Calculated properties

BiInS₃ in Pnma, S self-interstitial, growth conditions giving the lowest defect formation energy by r2SCAN+rVV10 with HSE06 band edges (remark: further charges may be stable) → formation energy (charge +4, Fermi level at VBM) -1.81 eV, formation energy (charge +3, Fermi level at VBM) -0.86 eV, formation energy (charge +2, Fermi level at VBM) -0.75 eV, formation energy (charge +1, Fermi level at VBM) 0.52 eV, formation energy (charge 0, Fermi level at VBM) 1.11 eV, formation energy (charge -2, Fermi level at VBM) 6.07 eV
Mn₀.₅Zn₀.₅Ni in Pm3̄m, configurationally random alloy by DFT (r2SCAN) → mean abs. μ_spin in Mn spheres 3.67 μ_B, mean abs. μ_spin in Ni spheres 0.71 μ_B
Ag(NO₃)₂ in P2₁/c by r2SCAN+rVV10 → E_exfol 23.0 meV/Å², E_exf per atom 67 meV per atom, single-layer ionisation potential 7.46 eV, monolayer EA 7.00 eV
baddeleyite-type HfO₂, C on the O site neighboring W on the Hf site by DFT (r2SCAN) (remark: C_O–W_Hf can rearrange into a lower defect) → minimum computed energy of the pair at 3.57 Å relative to the pair at its shortest separation (total charge 0) 3.48 eV, minimum computed energy of the pair at 3.73 Å relative to the pair at its shortest separation (total charge 0) 3.62 eV, minimum computed energy of the pair at 3.92 Å relative to the pair at its shortest separation (total charge 0) 3.34 eV, minimum computed energy of the pair at 4.28 Å relative to the pair at its shortest separation (total charge 0) 3.56 eV, minimum computed energy of the pair at 4.52 Å relative to the pair at its shortest separation (total charge 0) 3.42 eV, minimum computed energy of the pair at 4.77 Å relative to the pair at its shortest separation (total charge 0) 3.52 eV
W₃Te₂Se₄ in P6̄m2, N on the Se site, 2g site at (0, 0, 0.41), under growth conditions most favorable to the defect by r2SCAN+rVV10 with HSE06 band edges → formation energy (charge 0, Fermi level at VBM) 1.56 eV, formation energy (charge -1, Fermi level at VBM) 1.77 eV
Ag₂InBS₄ in I4̄ by r2SCAN with HSE06 band edges → p-type pinning level above the valence band edge 0.08 eV, n-type doping limit below the CBM 0.87 eV
CdGa₄As₄S in R3m, Fe on the Ga site, Wyck. 3a, frac. coords. 0 0 0.6 by r2SCAN with HSE06 band edges → PL band width W(300 K) for electron capture by the 0 state 0.22 eV
Ga0.5Fe0.5N in F-43m, random alloy by DFT (r2SCAN) → mixing energy 70.0 meV per atom, symmetric Margules parameter W 0.560 eV per shared site, theoretical density 5.62 g/cm^3, volume in excess of the Vegard's law prediction 1.7 %